Compound & Case & Functional & Remark & Result \\
\hline
amorphous oxide of In and Ga in the atomic ratio 1:2 & metal atom (of those within 4 Å) whose 1s level changes most at interstitial H (charge +1) & LAK ΔSCF on r²SCAN geometries & not checked against measurements; a learned potential made the glass; some sites aren't minima in HSE06; some sites include a lasting rearrangement of the glass & In 3d binding energy shift scatter (1σ, 11 sites where the selected atom is In) 0.28 eV \\
In-Ga-Zn oxide (amorphous, 1:1:2 metal atomic ratio) & metal atom (of those within 4 Å) whose 1s level changes most at an O vacancy (charge +2) & LAK ΔSCF on r²SCAN geometries & not checked against measurements; a learned potential made the glass; most sites include a lasting rearrangement of the glass & In 3d binding energy shift scatter (1σ, 7 sites where the selected atom is In) 0.45 eV \\
amorphous oxide of In and Ga in the atomic ratio 1:5 & metal with a share of the trapped electrons at interstitial H (charge -1; with two electrons trapped on metals) & r²SCAN ΔSCF & not checked against measurements; a learned potential made the glass; some sites may ionize in a larger cell; most sites include a lasting rearrangement of the glass; most sites are probably less stable than at charge +1 & In 3d binding energy shift scatter (1σ, 23 sites where the selected atom is In) 0.19 eV \\